DFT results

strontium bismuth tantalum oxide (Sr2BiTaO6) (space group Amm2, No. 38), under biaxial strain of -1% in the (010) plane by SevenNet-0 (machine-learned potential) => cell volume per atom 17.2 Å^3/atom
hexagonal GST (space group P-3m1, No. 164), under biaxial strain of -0.8% in the (0001) plane by DFT-LDA => cell volume per atom 28.6 Å^3/atom
potassium tantalum sulfide (KTaS3) (space group R3c, No. 161) by GGA-PBEsol => cell volume per atom 22.3 Å^3/atom
Sc3AlN4 (space group Pm-3m) by PET-MAD-S 1.6 (machine-learned potential) => cell volume per atom 10.7 Å^3/atom